Simulation summary

At the PBEsol level, TaNiB$_2$ (151) (space group Cmcm) (ISPIN = 1) shows a γ$_{surf}$ of 3.10 J/m^2.
At the r2SCAN level, the (112) surface of SrMgHf2O6 (space group P42/nmc) shows a γ$_{surf}$ of 1.72 J/m^2.
According to r2SCAN, the (001) surface of Na2W2O7 (space group Cmce) has a γ$_{surf}$ of 0.46 J/m^2.
At the r2SCAN level, BaNb$_2$MoO$_6$ (001) (space group Cmcm) shows a γ$_{surf}$ of 0.99 J/m^2.
At the r2SCAN level, Cd$_9$In$_{14}$GeS$_{32}$ (01$\bar{1}$2) (space group R3m) (remark: may be polar) shows a γ$_{surf}$ of 0.53 J/m^2.
According to r2SCAN, Nb$_3$Rh$_2$B$_4$ (141) (space group Immm) has a γ$_{surf}$ of 2.52 J/m^2.
At the r2SCAN level, BeGaB$_3$O$_7$ (101) (space group Pnna) shows a γ$_{surf}$ of 1.20 J/m^2.
According to r²SCAN+rVV10, ordered RhIn$_{0.5}$Ga$_{0.5}$ (221) (space group Fm$\bar{3}$m) has a γ$_{surf}$ of 1.72 J/m^2.
At the r2SCAN level, Ni$_2$Te (102) (space group P4/nmm) (ISPIN = 1) shows a γ$_{surf}$ of 0.27 J/m^2.
According to r2SCAN, Ba$_4$Zn$_5$As$_4$O$_3$ (310) (space group Pmna) has a γ$_{surf}$ of 0.68 J/m^2.
At the r²SCAN+rVV10 level, Zn$_3$GeTe$_5$ (110) (space group P1) shows a γ$_{surf}$ of 0.50 J/m^2.
At the r2SCAN level, Rb$_2$SiO$_3$ (041) (space group Cmce) shows a γ$_{surf}$ of 0.26 J/m^2.
At the r2SCAN level, BeGaAlGeN$_4$ (102) (space group I$\bar{4}$) shows a γ$_{surf}$ of 2.30 J/m^2.
At the r2SCAN level, the (20-1) surface of Pd5Tl3 (space group C2/c) shows a γ$_{surf}$ of 1.03 J/m^2.
According to r2SCAN, Mg$_3$Pt$_5$Be (10$\bar{1}$0) (space group P$\bar{6}$2m) has a γ$_{surf}$ of 1.52 J/m^2.
According to r2SCAN, Ir$_4$Si$_3$Te (100) (space group P2$_1$/c) has a γ$_{surf}$ of 0.07 J/m^2.
According to r2SCAN, the (111) surface of Fe3B2 (space group P4/mbm) has a γ$_{surf}$ of 2.89 J/m^2.
At the r²SCAN+rVV10 level, TlY$_2$Cl$_7$ (10$\bar{2}$) (space group P2$_1$/c) shows a γ$_{surf}$ of 0.27 J/m^2.
According to r2SCAN, Li$_3$Ag$_2$AuGa$_4$Al$_2$O$_{12}$ (100) (space group Cmcm) has a γ$_{surf}$ of 1.40 J/m^2.
At the r2SCAN level, Ba$_2$SrMgTa$_2$O$_9$ (10$\bar{1}$4) (space group P6$_3$/mmc) shows a γ$_{surf}$ of 1.05 J/m^2.
At the r2SCAN level, Ag$_{15}$Ta$_{14}$O$_{42}$ (01$\bar{1}$) (space group P$\bar{1}$) (remark: perhaps lowered by a distortion) shows a γ$_{surf}$ of 0.79 J/m^2.
At the r2SCAN level, the (150) surface of Ti2O3 (space group Immm) shows a γ$_{surf}$ of 1.25 J/m^2.
According to r2SCAN, CsBaSr$_2$Ge$_4$ (001) (space group Pmmn) has a γ$_{surf}$ of 0.15 J/m^2.
According to r2SCAN, the (212) surface of Ti6TaSnO (space group Pmn21) has a γ$_{surf}$ of 1.88 J/m^2.